Calculated properties

r²SCAN + SOC gives RbTlO2 (space group R-3m) (remark: The undoped crystal's own electrons and holes change the coefficient by 10 μV/K or more up to 10¹⁸ per cm³ at 900 K, and the second set's often at heavier doping and lower temperature too. Those values hang on the gap, and on giving electrons and holes the same relaxation time. r2SCAN usually makes a gap too narrow. HSE06 gives these bands a gap of 2.02 eV) a ni at 900 K of 8.6e+16 cm^-3.
r²SCAN + SOC gives DyAs (space group Fm-3m, No. 225) (remark: The undoped crystal's own electrons and holes change the coefficient by 10 μV/K or more up to 10²⁰ per cm³ at 300 K, up to 10²¹ at 600 K and up to 10²¹ at 900 K, and the second set's often at heavier doping and lower temperature too. Those values, of which some even have their sign reversed, hang on the overlap, and on giving electrons and holes the same relaxation time. r2SCAN can close a real gap. In the DFT code and without spin-orbit coupling, HSE06 gives these bands no gap) a ni at 300 K of 3.2e+20 cm^-3, a ni at 600 K of 3.4e+20 cm^-3 and a ni at 900 K of 3.7e+20 cm^-3.